Simulation summary

crystal, space group, system, measured, theory, remark, result
orthorhombic Pb2Sn2S3Te, "Pmm2, orthorhombic", -3.6% [100] uniaxial strain, -, DFT (PBEsol), -, "strain energy per atom 6.446 meV/atom; σ (uniaxial, tension positive) -2.080 GPa"
NiPd5Si3, I-4m2, -, -, DFT (PBEsol), -, electronic DOS in a window of about ±0.2 eV centered on the Fermi energy 0.464 states/eV per atom
rhombohedral Nb3Ru4In, "R-3m, rhombohedral", biaxially strained by +0.75% in the (0001) plane, -, DFT-LDA, -, electronic DOS in a window of about ±0.2 eV centered on the Fermi energy 1.088 states/eV per atom
C2H6Zn, P21/c, on the lattice of C2H6Cd, -, CAM-B3LYP, -, "theoretical direct gap E_g,dir 8.515 eV"
Ga4C2SSe, I-4, -, -, r2SCAN meta-GGA, -, m_h* (harmonic average over directions) 0.304 m_e; Hill-averaged shear modulus G_H 67.54 GPa; Young's modulus E in the Hill approximation 168.0 GPa; stiffness matrix element C11 174.9 GPa; stiffness matrix element C12 72.11 GPa
anticotunnite lithium sulphide, -, -, -, PBEsol+D3, -, "speed of sound (shear waves, polycrystal) 4.071 km s⁻¹; Θ_D (elastic) 562.0 K"
orthorhombic aluminium telluride, "Imm2, orthorhombic", -, Al2Te3 (phase not stated): band gap 2.5 eV, GLLB-SC, -, theoretical electronic band gap 2.21 eV
CrNbCN, C2/m, -, -, r2SCAN meta-GGA, -, average distance from the Cr site to its 6 nearest neighbors 2.138 angstrom
trigonal Mg6SSeTe4, "P3m1, trigonal", "+2.25% shear, axes [0001] and [11-20]", -, HSE06 hybrid DFT, -, "theoretical direct gap E_g,dir 2.649 eV; m_h* (harmonic average over directions) 0.574 m_e; strain energy per atom 0.601 meV/atom; shear stress σ_s 0.280 GPa"
orthorhombic rubidium tetrafluoromanganate(II), "Fmmm, orthorhombic", -, -, MACE-MPA-0+D3(BJ) (machine-learned potential), -, mean atomic volume 18.6 Å³ per atom
SnPbGe3Si, Cm, Cm order with 57% unlike pairs, -, WC, doubtful: it includes the strain energy of another functional's geometry, "E − E(Cm order, 71% unlike pairs) 1.682 meV/atom"
monoclinic TiMo2S6, "Cm, monoclinic", biaxially strained by +2% in the (100) plane, -, rev-vdW-DF2, -, electronic DOS in a window of about ±0.2 eV centered on the Fermi energy 0.412 states/eV per atom; strain energy per atom 4.747 meV/atom; mean biaxial stress (tension positive) 2.094 GPa
cubic Sr2MnReO6, "Fm-3m, cubic", -, -, optB86b-vdW+U, doubtful, electronic DOS in a window of about ±0.2 eV centered on the Fermi energy 0.403 states/eV per atom; spin polarisation near the Fermi level -48.22 %; maximum atom-resolved spin moment 4.404 Bohr magnetons
Na2BrI, -, atomically thin sheet, -, MS2, doubtful, CBM depth below vacuum 1.71 eV
Cs2ZrClBr5, I4mm, -, -, OFR2, doubtful, m_h* (harmonic average over directions) 1.260 m_e
tetragonal CsRbH2Cl4, "I422, tetragonal", at p = 1 GPa, -, r2SCAN meta-GGA, -, mean atomic volume 26.7 Å³ per atom
tetragonal Rh5Fe, "P4/mmm, tetragonal", -, -, r2SCAN meta-GGA, not the ground state, electronic DOS in a window of about ±0.2 eV centered on the Fermi energy 1.220 states/eV per atom; spin polarisation near the Fermi level -1.61 %; maximum atom-resolved spin moment 3.055 Bohr magnetons
orthorhombic BaAg2SiS3Se, "Cmm2, orthorhombic", -, -, DFT (PBEsol), -, mean atomic volume 22.9 Å³ per atom
monoclinic BaTi2AlO6, "Cm, monoclinic", +2% [001] uniaxial strain, -, DFT (PBEsol), -, magnetization M 0.10 μB per atom
tetragonal RbKH2I4, "I4, tetragonal", -, -, TASK, -, theoretical electronic band gap 5.23 eV
SnSi5, R32, -, -, DFT (PBEsol), doubtful: the gap is so narrow that the bands may be inverted, m_h* (harmonic average over directions) 0.231 m_e
Sn2GeZnO4, Pm, -, -, GAM, doubtful: it includes the strain energy of another functional's geometry, formation energy -1.06 eV atom⁻¹
monoclinic Sn2Zn3Se2Te3, "C2/m, monoclinic", -, -, PET-OMAD-S (machine-learned potential), -, "Hill-averaged shear modulus G_H 22.81 GPa; Young's modulus E in the Hill approximation 59.59 GPa; isotropic Poisson ratio (VRH) 0.306; isotropic aggregate V_P 3.483 km s⁻¹; speed of sound (shear waves, polycrystal) 1.842 km s⁻¹; Θ_D (elastic) 212.3 K"
scheelite-type lutetium orthovanadate, "I4_1/a, tetragonal", +1.6% [100] uniaxial strain, -, r2SCAN meta-GGA, -, "strain energy per atom 1.411 meV/atom; σ (uniaxial, tension positive) 2.769 GPa"